Computed values

[DD-RSH-CAM with spin-orbit coupling] Cs₂Te₂S (space group Pnma): theoretical bandgap difference (lowest direct − fundamental, DD-RSH-CAM) = 0.00 eV
[DD-RSH-CAM with spin-orbit coupling] MgHg₂Se₃ (space group Cmc2₁): theoretical bandgap difference (lowest direct − fundamental, DD-RSH-CAM) = 0.00 eV
[DD-RSH-CAM] BeAl₄S₇ (space group C2/m): theoretical bandgap difference (lowest direct − fundamental, DD-RSH-CAM) = 0.00 eV
[DD-RSH-CAM with spin-orbit coupling] Sr(NH₃)₂Te (space group C2/c): theoretical bandgap difference (lowest direct − fundamental, DD-RSH-CAM) = 0.00 eV
[DD-RSH-CAM with spin-orbit coupling] LiAgCl₂ (space group R3̄m): theoretical bandgap difference (lowest direct − fundamental, DD-RSH-CAM) = 0.40 eV
[DD-RSH-CAM with spin-orbit coupling] K₆Ni₃Sb₂P₄ (space group Cmcm): theoretical bandgap difference (lowest direct − fundamental, DD-RSH-CAM) = 0.37 eV
[DD-RSH-CAM with spin-orbit coupling] Li2TaNbO4 (space group Pmma): theoretical bandgap difference (lowest direct − fundamental, DD-RSH-CAM) = 0.04 eV
[DD-RSH-CAM with spin-orbit coupling] AgBiHg₂Ti₄O₁₂ (space group Immm): theoretical bandgap difference (lowest direct − fundamental, DD-RSH-CAM) = 0.00 eV
[DD-RSH-CAM with spin-orbit coupling] Zn₂Sc₂O₅ (space group R3m): theoretical bandgap difference (lowest direct − fundamental, DD-RSH-CAM) = 0.00 eV
[DD-RSH-CAM with spin-orbit coupling] silicon monoselenide (SiSe) (space group Cmc2₁): theoretical bandgap difference (lowest direct − fundamental, DD-RSH-CAM) = 0.13 eV
[DD-RSH-CAM with spin-orbit coupling] GeSiAs₂ (space group P2/m): theoretical bandgap difference (lowest direct − fundamental, DD-RSH-CAM) = 0.00 eV
[DD-RSH-CAM with spin-orbit coupling] Ba₃Zn₇O₁₀ (space group Cmc2₁): theoretical bandgap difference (lowest direct − fundamental, DD-RSH-CAM) = 0.00 eV
[DD-RSH-CAM with spin-orbit coupling] La₄As₂O₄S₅ (space group P1): theoretical bandgap difference (lowest direct − fundamental, DD-RSH-CAM) = 0.03 eV
[DD-RSH-CAM with spin-orbit coupling] indium monosulfide (InS) (space group Pnma): theoretical bandgap difference (lowest direct − fundamental, DD-RSH-CAM) = 0.06 eV
[DD-RSH-CAM] ScAlF6 (space group R-3): theoretical bandgap difference (lowest direct − fundamental, DD-RSH-CAM) = 0.00 eV
[DD-RSH-CAM] boron oxide (B₂O₃) (space group Imm2): theoretical bandgap difference (lowest direct − fundamental, DD-RSH-CAM) = 0.00 eV
[DD-RSH-CAM with spin-orbit coupling] GaAl₃N₄ (space group P3m1): theoretical bandgap difference (lowest direct − fundamental, DD-RSH-CAM) = 0.00 eV
[DD-RSH-CAM with spin-orbit coupling] cadmium silicon phosphide (CdSiP₂) (space group I4̄2d): theoretical bandgap difference (lowest direct − fundamental, DD-RSH-CAM) = 0.00 eV
[DD-RSH-CAM] rhombohedral tricalcium silicate: theoretical bandgap difference (lowest direct − fundamental, DD-RSH-CAM) = 0.00 eV
[DD-RSH-CAM with spin-orbit coupling] CuAu-ordered GaAlAs₂ (space group P4̄m2): theoretical bandgap difference (lowest direct − fundamental, DD-RSH-CAM) = 0.11 eV
[DD-RSH-CAM with spin-orbit coupling] NaCaSnBrCl4 (space group Cm): theoretical bandgap difference (lowest direct − fundamental, DD-RSH-CAM) = 0.02 eV
[DD-RSH-CAM with spin-orbit coupling] CsSc₂TaO₆ (space group R3̄): theoretical bandgap difference (lowest direct − fundamental, DD-RSH-CAM) = 0.09 eV
[DD-RSH-CAM with spin-orbit coupling] γ-indium(III) selenide (space group P6₁): theoretical bandgap difference (lowest direct − fundamental, DD-RSH-CAM) = 0.00 eV
[DD-RSH-CAM] TiSiO4 (space group Cmc21): theoretical bandgap difference (lowest direct − fundamental, DD-RSH-CAM) = 0.20 eV